{"formula": "net deposition reaction TiF4 (g) + 4 SiH2Cl2 (g) -> TiSi2 (s) + 2 SiF2 (g) + 8 HCl (g)", "xc": "RPBE//rev-vdW-DF2", "remark": "this method missed its lab check, putting depositions too far uphill", "ΔE_elec of reaction [eV]": 8.04, "reaction free energy at 200 °C with each gas at 1 bar [eV]": 4.75, "reaction free energy at 300 °C with each gas at 1 bar [eV]": 4.11, "reaction free energy at 400 °C with each gas at 1 bar [eV]": 3.46}
{"formula": "reaction Ni(Me-amd)2(g) + SiH4(g) → Ni(s) + [CH3][N]1[SiH]2[N]([CH3])[C]12[CH3](g) + C2H6(g) + 2 CH2NH(g)", "case": "Me-amd: N,N'-dimethylacetamidinate", "xc": "r2SCAN+rVV10//rev-vdW-DF2", "remark": "this method missed its lab check, putting depositions too far uphill", "ΔE_elec of reaction [eV]": 0.69, "reaction free energy at 200 °C with each gas at 1 bar [eV]": -0.85, "reaction free energy at 300 °C with each gas at 1 bar [eV]": -1.18, "reaction free energy at 400 °C with each gas at 1 bar [eV]": -1.50}
{"formula": "reaction Ru(cymene)(chd)(g) → Ru(s) + cymene(g) + C6H6(g) + H2(g)", "case": "chd: 1,3-cyclohexadiene, cymene: p-cymene", "xc": "RPBE//rev-vdW-DF2", "remark": "this method missed its lab check, putting depositions too far uphill", "ΔE_elec of reaction [eV]": -1.35, "reaction free energy at 200 °C with each gas at 1 bar [eV]": -3.07, "reaction free energy at 300 °C with each gas at 1 bar [eV]": -3.38, "reaction free energy at 400 °C with each gas at 1 bar [eV]": -3.69}
{"formula": "reaction Cu(acac)2(g) + 3 Al(C2H5)3(g) → CuAl(s) + 2 Al(C2H5)2(acac)(g) + 5 C2H4(g) + 5/2 H2(g)", "case": "acac: acetylacetonate", "xc": "rev-vdW-DF2", "remark": "this method missed its lab check, putting depositions too far uphill", "ΔE_elec of reaction [eV]": -1.28, "reaction free energy at 200 °C with each gas at 1 bar [eV]": -5.05, "reaction free energy at 300 °C with each gas at 1 bar [eV]": -5.70, "reaction free energy at 400 °C with each gas at 1 bar [eV]": -6.35}
{"formula": "reaction Cu(hfac)2(g) + H2(g) → Cu(s) + 2 Hhfac(g)", "case": "Hhfac: hexafluoroacetylacetone (enol), hfac: hexafluoroacetylacetonate", "xc": "RPBE//rev-vdW-DF2", "remark": "this method missed its lab check, putting depositions too far uphill", "ΔE_elec of reaction [eV]": -0.99, "reaction free energy at 200 °C with each gas at 1 bar [eV]": -1.12, "reaction free energy at 300 °C with each gas at 1 bar [eV]": -1.18, "reaction free energy at 400 °C with each gas at 1 bar [eV]": -1.23}
{"formula": "reaction Rh(MeCp)(chd)(g) + 12 HCOOH(g) → Rh(s) + C6H6(g) + 18 CO(g) + 21/2 H2(g) + 6 H2O(g)", "case": "chd: 1,3-cyclohexadiene", "xc": "RPBE//rev-vdW-DF2", "remark": "this method missed its lab check, putting depositions too far uphill", "ΔE_elec of reaction [eV]": 15.71, "reaction free energy at 200 °C with each gas at 1 bar [eV]": -2.66, "reaction free energy at 300 °C with each gas at 1 bar [eV]": -5.83, "reaction free energy at 400 °C with each gas at 1 bar [eV]": -9.00}
{"formula": "reaction TaH3Cp2(g) + 4 SiH3Cl(g) → TaSi2(s) + 2 CpH(g) + 2 SiH2Cl2(g) + 9/2 H2(g)", "xc": "rev-vdW-DF2", "remark": "this method missed its lab check, putting depositions too far uphill", "ΔE_elec of reaction [eV]": -0.83, "reaction free energy at 200 °C with each gas at 1 bar [eV]": -2.89, "reaction free energy at 300 °C with each gas at 1 bar [eV]": -3.30, "reaction free energy at 400 °C with each gas at 1 bar [eV]": -3.72}
{"formula": "the reaction Ir(hfac)(CO)2(g) + 5 NH3(g) → Ir(s) + 2 CO2(g) + 5 HCN(g) + 5/2 H2(g) + 6 HF(g)", "case": "hfac: hexafluoroacetylacetonate", "xc": "r2SCAN+rVV10//rev-vdW-DF2", "remark": "this method missed its lab check, putting depositions too far uphill", "ΔE_elec of reaction [eV]": 7.06, "reaction free energy at 200 °C with each gas at 1 bar [eV]": -0.71, "reaction free energy at 300 °C with each gas at 1 bar [eV]": -2.08, "reaction free energy at 400 °C with each gas at 1 bar [eV]": -3.47}
{"formula": "reaction Co(EtCp)2(g) + 28 N2O(g) → Co(s) + 14 CO2(g) + 9 H2(g) + 28 N2(g)", "xc": "rev-vdW-DF2", "remark": "this method missed its lab check, putting depositions too far uphill", "ΔE_elec of reaction [eV]": -62.42, "reaction free energy at 200 °C with each gas at 1 bar [eV]": -79.85, "reaction free energy at 300 °C with each gas at 1 bar [eV]": -82.89, "reaction free energy at 400 °C with each gas at 1 bar [eV]": -86.00}
{"formula": "reaction Ni(Me-amd)2(g) + [Al(CH3)2Cl]2(g) → NiAl(s) + Al(Me-amd)Cl2(g) + CH3NC(CH3)NCH2(g) + 1/2 H2(g) + 4 CH3(g)", "case": "Me-amd: N,N'-dimethylacetamidinate", "xc": "r2SCAN+rVV10//rev-vdW-DF2", "remark": "this method missed its lab check, putting depositions too far uphill", "ΔE_elec of reaction [eV]": 5.65, "reaction free energy at 200 °C with each gas at 1 bar [eV]": 2.00, "reaction free energy at 300 °C with each gas at 1 bar [eV]": 1.35, "reaction free energy at 400 °C with each gas at 1 bar [eV]": 0.71}
{"formula": "reaction 4/15 Ti5Si3(s) + TiF4(g) → 1/5 Ti5Si4(s) + 4/3 TiF3(s)", "xc": "r2SCAN+rVV10//rev-vdW-DF2", "remark": "this method missed its lab check, putting depositions too far uphill", "ΔE_elec of reaction [eV]": -2.13, "reaction free energy at 200 °C with each gas at 1 bar [eV]": -1.18, "reaction free energy at 300 °C with each gas at 1 bar [eV]": -0.99, "reaction free energy at 400 °C with each gas at 1 bar [eV]": -0.80}
{"formula": "reaction 2 MoOCl4(g) + 8/7 (CH3)2NNH2(g) → Mo2N(s) + 6/7 CO2(g) + 8/7 HCN(g) + 2/7 CO(g) + 1/14 N2(g) + 8 HCl(g)", "xc": "rev-vdW-DF2", "remark": "this method missed its lab check, putting depositions too far uphill", "ΔE_elec of reaction [eV]": 3.70, "reaction free energy at 200 °C with each gas at 1 bar [eV]": -1.96, "reaction free energy at 300 °C with each gas at 1 bar [eV]": -2.95, "reaction free energy at 400 °C with each gas at 1 bar [eV]": -3.94}
{"formula": "WBr5(g) + 5/2 H2O(g) → W(s) + 5/4 O2(g) + 5 HBr(g)", "xc": "r2SCAN+rVV10//rev-vdW-DF2", "remark": "this method missed its lab check, putting depositions too far uphill", "ΔE_elec of reaction [eV]": 7.20, "reaction free energy at 200 °C with each gas at 1 bar [eV]": 5.00, "reaction free energy at 300 °C with each gas at 1 bar [eV]": 4.65, "reaction free energy at 400 °C with each gas at 1 bar [eV]": 4.30}
{"formula": "the reaction 2 Ni(dmap)2(g) + 13 Al(CH3)2Cl(g) → Ni2Al3(s) + 7/2 Al(dmap)(CH3)2(g) + 1/2 Al(dmap)Cl2(g) + 6 Al(CH3)Cl2(g) + 13/2 C2H2(g) + 13 H2(g)", "case": "dmap: 1-dimethylamino-2-propoxide", "xc": "rev-vdW-DF2", "remark": "this method missed its lab check, putting depositions too far uphill", "ΔE_elec of reaction [eV]": 10.43, "reaction free energy at 200 °C with each gas at 1 bar [eV]": 0.82, "reaction free energy at 300 °C with each gas at 1 bar [eV]": -0.68, "reaction free energy at 400 °C with each gas at 1 bar [eV]": -2.21}
{"formula": "reaction Hf(N(CH3)2)4(g) + SiH3N(CH3)2(g) → HfSi(s) + HN(CH3)2(g) + 4 CH3NCH2(g) + 3 H2(g)", "xc": "RPBE//rev-vdW-DF2", "remark": "this method missed its lab check, putting depositions too far uphill", "ΔE_elec of reaction [eV]": 4.24, "reaction free energy at 200 °C with each gas at 1 bar [eV]": -0.22, "reaction free energy at 300 °C with each gas at 1 bar [eV]": -1.02, "reaction free energy at 400 °C with each gas at 1 bar [eV]": -1.82}
{"formula": "reaction Pt(CH3)2(CO)2(g) + chd(g) → Pt(s) + C6H6(g) + 2 CO(g) + 2 CH4(g)", "case": "chd: 1,3-cyclohexadiene", "xc": "RPBE//rev-vdW-DF2", "remark": "this method missed its lab check, putting depositions too far uphill", "ΔE_elec of reaction [eV]": -0.96, "reaction free energy at 200 °C with each gas at 1 bar [eV]": -2.84, "reaction free energy at 300 °C with each gas at 1 bar [eV]": -3.20, "reaction free energy at 400 °C with each gas at 1 bar [eV]": -3.54}